DFT results

ZrPbO4 (I41md) by TASK => effective mass of electrons 0.33 m_0
MgAl2O4 (Cmcm), Zr substituting for Mg, 1 in 6 by r2SCAN+D3(BJ) (remark: doubtful: it includes the strain energy of another functional's geometry) => ΔE_sub 4.47 eV
BaSn2Ge2 (I4/mmm) by PET-OMat-S (machine-learned potential) => bulk modulus B0 47 GPa
VPd3Cu2, thin (101)-oriented layer, thickness ≈ 13 Å, indexed as {301} in the underlying tetragonal cell by HISS => density of states within about 0.2 eV of the Fermi energy 0.392 states/eV per atom
Ca2AlO4 (I4/mmm), neutral interstitial Ca, 35-atom cell, chemical potentials of the pure elements by DFT-PBEsol => formation energy E_f -4.10 eV
BaSrCuAsO (Pm) by SOGGA11 => formation energy from the elements -1.28 eV/atom
ZrTaN3 (Pnma), (100)-oriented surface, t_film = 5.7 Å by r2SCAN+D3(BJ)-ATM => E_surf 1.42 J m-2
Y2CoZn (Fm-3m), neutral Zn-on-Y antisite, 32-atom cell, from the pure elements by r2SCAN+rVV10 (remark: doubtful: the cells may be in different spin or electronic states, so their differences needn't come from the stated change) => formation energy E_f -1.44 eV